DFT results

SiO2/Si(001) interface (model 3), Si dangling bond (backed by three Si, a centre of the Pb family) with added NH2 near the interface, in the silicon, 0.9 Å away from interface 1; HISS (remark: one site in one model; the site was built around H, so may be tight; a lower structure may be missing; not checked against measurements); passivation reaction energy (negative if exothermic) exchanging atoms with N2 molecules and H2 molecules (Fermi level at mid-gap of Si) -2.43 eV; energy change on passivation by NH3, giving off 1/2 H2, with the Fermi level at the centre of the silicon band gap (negative if energy is released) -1.20 eV